Computed values

At the PBEsol ΔSCF on r2SCAN+rVV10 geometries level, a C atom (bonded to O and Mo; one of 4 alike) of intact adsorbed Mo(CO)6 on clean (100) surface of copper (coverage 0.99 per nm²) (remark: its lab check passed, but had no case like this; at best metastable, as a reacted form is lower) shows an EB(C 1s) (EF = 0, calibrated to one experimental line) of 286.20 eV.
At the HSE06 ΔSCF on r2SCAN+rVV10 geometries level, a C atom (bonded to H and 2 C; C-C 1.37 to 1.44 Å) of intact adsorbed MgCp2 on dried non-crystalline SiO₂ with strained, surface-exposed Si and free OH at an areal density of 1.4 nm⁻² (coverage 0.69 per nm²) (remark: its lab check passed, but had no case like this; one small patch, and a learned potential made the glass; the surface is metastable, as it has a lower form; partly dissociated, with a bond stretched by over 18%; at best metastable, as a reacted form is lower) shows a C 1s core-level binding energy (CLBE, from the surface's pre-adsorption vacuum level, aligned to one measured peak) of 291.43 eV.